Calculated properties

Formula & Symmetry & System & Method & Remark & Result \\
\hline
InGaZnO$_4$ in the amorphous state & - & In atom (bonded to 5 O; 2.63 Å from the defect) at an O vacancy holding two H (charge 0; as one H on metal and a hydroxyl; the missing O was bonded to 3 In; nearest metals In at 2.0 Å, In at 2.1 Å, In at 2.3 Å, Zn at 3.0 Å and Zn at 3.2 Å) & LAK on r2SCAN geometries & such values missed their lab check, which had only other elements; a learned potential made the glass; it may ionize in a larger cell; includes a lasting rearrangement of the glass; the sign means little, as η is near 1 & quadrupole coupling C_Q of ¹¹⁵In -219 MHz \\
aluminum (Al) & Fm-3m & complex of two manganese atoms replacing two aluminum atoms, 108-site supercell, pair separation 4.87 Å, ideal site separation 4.88 Å, 2 common host neighbors, antiparallel spins & DFT-r2SCAN & - & magnetic moment of Mn 3.28 μB \\
Si(100)-(2×1), with one H on each dimer atom & - & reaction pyridine → C5H5N* (in which the surface's Si-Si bond parts), 1.18 nm² cell & HSE06-D3(BJ)//r2SCAN+rVV10 & r2SCAN+rVV10 missed its lab check on barriers & activation barrier (from the adsorbed state) 0.87 eV; transition-state energy (relative to the separated reactants) 0.52 eV \\
monoclinic zirconia & P2$_1$/c & Ru$_{Zr}$, total magnetic moment 1 μB for q = -3 and 0 μB for q = -4, metastable configuration at q = -4 & DFT-HSE06 & one charge is never the lowest (negative U); it has rearranged away from the named sites; such barriers missed their lab check, and real ones can be far lower & classical capture barrier from the configuration-coordinate curves (electron capture at charge -3) 0.12 eV; Marcus capture barrier (electron capture at charge -3) 0.10 eV \\
Ta(CH3)3(NH2)Cl2 adsorbed on N-terminated ε-TaN(10-11) & - & - & rev-vdW-DF2 & a bond is so stretched that an adsorbate may be little more than its pieces; a pose with a barely broken bond is lower; some starts fell apart, so it may be short-lived & net Bader charge on the adsorbate -0.61 e; work function change on adsorption (one adsorbate per 1.12 nm²) 0.41 eV; highest harmonic wavenumber of the adsorbate 3427 cm-1 \\
TiSi$_2$(131) surface step SiCl$_2$I$_2$(ad) → SiCl$_2$I(ad) + I(ad) (Strukturbericht C54, Si/Ti-terminated, cell edges a < b < c) & - & - & RPBE//rev-vdW-DF2 & an adsorbate has partly split; it probably has a faster way to split & activation barrier from the adsorbed reactant 0.01 eV \\
reaction AlCl(PH$_3$)(g) + e⁻ → AlCl⁻(g) + PH$_3$⁺(g) + e⁻ & - & - & CCSD(T)//ωB97X-D3(BJ) & not checked against measurements & thermochemical threshold energy at 0 K 9.74 eV \\
CN(ads) → C(ads) + N(ads) on CoAl(110) with Al/Co termination & - & - & optB88-vdW//rev-vdW-DF2 & the same calculation in rev-vdW-DF2 missed its lab check & activation barrier from the adsorbed reactant 1.95 eV \\
oxygen vacancy near the interface between a HfO$_2$/SiO$_2$ stack and Si$_{0.75}$Ge$_{0.25}$(001) strained to the silicon lattice & - & 0.1 Å into the amorphous SiO2 from interface 1, the upper (001) face of Si0.75Ge0.25 against SiO2, at a site bonded to 2 Si & DFT-HSE06 & one site in one model & net spin moment (charge state 0) 0.00 μB; shortest distance across the vacancy, Si-Si (charge state 0) 2.50 Å \\
In-Ga-Zn oxide (amorphous, 1:2:1 metal atomic ratio) & - & O atom (bonded to 1 In, 1 Ga and 1 Zn at 1.85 to 2.09 Å), quenched sample no. 2, free of defects & r2SCAN with semicore states & such values missed their lab check; a learned potential made the glass & quadrupole coupling C_Q of ¹⁷O 5.09 MHz \\
the gas-phase reaction CH3F → CH3 + F & - & - & a collision-limit estimate on CCSD(T)//PBE0-D3(BJ) with Lindemann falloff & not checked against measurements & log10 of an upper bound on the rate constant in s⁻¹ (300 °C, in 100 Pa of N2) -27.9 \\
Ca and Zr co-doped wurtzite GaN (25% and 25% of cation sites, respectively) & - & zero stress, single Ga$_{24}$Ca$_{12}$Zr$_{12}$N$_{48}$ SQS, homogeneous polarization switching via the nonpolar h-BN-like phase & DFT (LDA) & the same calculation in r2SCAN+rVV10 missed its lab check; real films switch at far lower fields & intrinsic coercive field from the path's steepest slope (forward) 9.6 MV/cm; intrinsic coercive field from the path's steepest slope (backward) 11.7 MV/cm \\
hydroxylated α-Al2O3(0001), with 15.3 bridging OH per nm² & - & band of the O-H stretch of OH bonded to two Al (the lower in wavenumber of 2 such; one mode per cell) at the reacting site before the step O-H* + SiMe3Cl → O-SiMe3* + HCl, 1.4 nm² cell & r2SCAN+rVV10 & - & mean length of the stretching bonds 0.961 Å; Cartesian force constant between the bond's two atoms (along the bond) 49.2 eV/Å² \\
bare Ru(0001) surface & - & reaction Ti(NMe2)4 → C8H23N4Ti* + H* (by C-H scission; Ti(NMe2)4 = tetrakis(dimethylamido)titanium) at a full inhibitor layer of acetylacetone (enol) (bound by Hacac → C5H7O2* + ½ H2; 2.5 per nm²), slab cell with a surface area of 1.57 nm² & r2SCAN+rVV10 & not checked against measurements; the inhibitors move aside, over an unknown barrier & transition-state energy (relative to the separated reactants) 0.56 eV; activation barrier (from the adsorbed state) 1.48 eV; shift of the transition-state energy by the inhibitor (inhibited less uninhibited surface, each at its best site) 3.90 eV \\
gas-phase dissociative ionization e⁻ + BCl3(py) → BCl2(py)⁺ + Cl + 2 e⁻ & - & py: pyridine & B2GP-PLYP-D3(BJ)//ωB97X-D3(BJ) & not checked against measurements & thermochemical threshold energy at 0 K 9.65 eV \\
CH$_3$NCH_ads → CH$_3$NC_ads + H_ads on aluminum-terminated RuAl(100) & - & - & optB88-vdW//rev-vdW-DF2 & the same calculation in rev-vdW-DF2 missed its lab check & activation barrier from the adsorbed reactant 1.05 eV \\
reaction SiH2Cl* → SiH2* + Cl* on Si-terminated ZrSi2(021) (axes c < a < b) & - & - & optB88-vdW//rev-vdW-DF2 & not checked against measurements & reaction energy (each species adsorbed separately) -0.50 eV \\
the reaction CN* → C* + N* on Mo(110) & - & - & rev-vdW-DF2 & this method missed its lab check & activation barrier from the adsorbed reactant 1.45 eV \\
the second intermediate in the aqueous cleavage of the Si-N bond of SiF-NH at a corner of the cage Si4(NH)6, whose other corners bear H (a cluster model of silicon nitride) by water & - & 3 further explicit waters, in pure water, associative path; at this point: adduct & B3LYP-D4/C-PCM & - & Si-N distance (bond to the leaving group) 2.090 Å; Si-O distance (new bond) 1.677 Å; angle between the new bond and the bond to the leaving group 82 degrees \\
GeSi3 & P-4m2 & W on Si's site, an ordered alloy, on the 1c site with 4 Si neighbours at a mean 2.36 Å & DD-RSH-CAM & - & distance from the W atom to its nearest neighbour, Si (charge 0) 2.43 Å; displacement of the W atom from the lattice site (charge 0) 0.04 Å; distance from the W atom to its nearest neighbour, Si (charge -1) 2.40 Å; displacement of the W atom from the lattice site (charge -1) 0.04 Å \\
TiO$_2$ in the amorphous state & - & reaction Ti-O + H2 → Ti-H + H-O of one molecule with one Ti-O bond, for one representative 1.92 Å Ti–O bond, attacked Ti coordinated by 6 O, leaving O by 3 Ti, at 97° and 155° to the breaking bond & PBE0-D3(BJ) on r2SCAN+rVV10 geometries & barely checked against measurements; a learned potential made the glass; other bonds change too; probably about 0.2 eV too low, to judge by coupled cluster on molecules; the search is unsure in glasses with a metal; reducing the cations instead may be far more favourable; the attacked bond doesn't fully break & transition-state energy (relative to the free gas and the empty glass) 1.82 eV; activation barrier (from the molecule's lowest state beside the bond) 1.16 eV \\
TiO$_2$ (anatase, 8 f.u.) with Ti partially replaced by 1 In and 1 Ta & - & most favorable arrangement found, P2 symmetry, no external stress, a ≤ b in the ideal anatase frame & DFT-PBEsol & not checked against measurements; functionals disagree on whether it's polar; its symmetry isn't settled; includes local shifts around the defects & mean polar displacement of Ti along a 0.007 Å; mean polar displacement of Ti along b 0.007 Å; mean polar displacement of Ti along c 0.000 Å \\
In-Ga-Zn oxide (amorphous, 5:1:3 metal atomic ratio) & - & O atom (bonded to 2 In and 1 Zn; to 1 In and 2 Zn without the defect; 3.42 Å from the defect) at interstitial H (charge -1; as a hydroxyl; nearest metals Zn at 2.6 Å, In at 2.6 Å, Zn at 3.0 Å, In at 3.0 Å and In at 3.2 Å) & DFT-r2SCAN & not checked against measurements; a learned potential made the glass; it may ionize in a larger cell; metals trap two of the electrons, and in HSE06 such forms are almost never as stable as charge +1; includes a lasting rearrangement of the glass; without the cell's charged background, about 0.2 eV higher per unit of positive charge; with the core hole its sign may differ & initial-state O 1s binding-energy shift (relative to its element's mean in the defect-free film) -0.46 eV; initial-state O 1s binding-energy shift (relative to the same atom without the defect) -0.11 eV \\
a-SiO$_2$ surface at a coverage of 4.1 OH/nm² & - & band of the bend of OH bonded to Si (mixed with the Si-O stretch of OH bonded to Si; motion of the slab's own bonds; the higher in wavenumber of 2 such; one mode per cell) at the reacting site after the step O-H* + O-SiMe2(NMe2)* → (O)2SiMe2* + HNMe2 (earlier: SiMe2(NMe2)2 binds at O-H and loses NMe2 as HNMe2), A$_{cell}$ = 1.5 nm² & rev-vdW-DF2 & not checked against measurements; one small patch, and a learned potential made the glass; the product may have lower forms & infrared intensity (per cell, field normal to the surface) 26 km/mol \\
beta-Si3N4 & P63/m & C on N's site next to P on Si's site, charge 0, C1 symmetry & HSE06 at r2SCAN's lattice & - & bond length C-P (at the defect) 1.663 Å \\
the reaction CH3CH2CH2CH2* → CH3CH2CH2CH* + H* on Co/Si-terminated CoSi(100) & - & - & harmonic transition-state theory on RPBE//rev-vdW-DF2 & - & log10 of the forward rate constant in s⁻¹ (200 °C) 7.0; log10 of the forward rate constant in s⁻¹ (300 °C) 8.0; log10 of the forward rate constant in s⁻¹ (400 °C) 8.7; log10 of the backward rate constant in s⁻¹ (300 °C, per site at unit coverages) 10.7 \\
AlB2-type vanadium diboride & - & - & DFT-r2SCAN & not checked against measurements & electron-phonon coupling constant λ 0.315; transport electron-phonon coupling constant λ_tr (along a) 0.402; transport electron-phonon coupling constant λ_tr (along c) 0.393; logarithmic average phonon energy ω_log 43.6 meV \\
substrate-free HfO$_2$ film with a thickness of 4 cation layers, cut parallel to the (011) plane of the polar Pca21 crystal & - & polar axis [001], adsorbed species: OH⁻ (positive face) and H⁺ (negative face), 1 each per 37 Å² & LDA on r2SCAN+rVV10 geometries & not checked against measurements; sensitive to the arrangement of H & vacuum level at the polarization's positive face minus that at its negative face 0.99 eV \\
polar o-HfO$_2$ with 6.25% of the cations replaced by Dy and 1.56% of the O sites left vacant as compensation & - & no applied stress, Hf$_{30}$Dy$_2$O$_{63}$ quasirandom supercell (one configuration), homogeneous reversal via polar-spacer layer interchange & DFT-PBEsol & not checked against measurements & energy of the reversed state relative to the start, with the dopants left in place 16.9 meV per formula unit; spontaneous polarization (half the charge switched along c) 49.2 μC/cm² \\
gaseous CH2FI & - & name: fluoroiodomethane & B2GP-PLYP-D3(BJ)//ωB97X-D3(BJ) & - & vertical ionization energy 9.76 eV; adiabatic ionization energy 9.65 eV \\
rutile TiO2 with 4 F for O and 1 Ti vacancy in 8 formula units & - & lowest arrangement found, stress-free, space group C2/m, the ideal rutile cell's axes a ≤ b & PBEsol on r2SCAN+rVV10 geometries & not checked against measurements & mean Born effective charge of F along a -1.45 e; mean Born effective charge of F along b -1.45 e; mean Born effective charge of F along c -1.94 e \\
gaseous Hf(NMe2)3(OiPr) & - & name: tris(dimethylamido)(isopropoxo)hafnium & r2SCAN-D4//ωB97X-D3(BJ) & not checked against measurements; the ion is at best metastable & adiabatic electron affinity -0.51 eV; anion vertical detachment energy 0.57 eV \\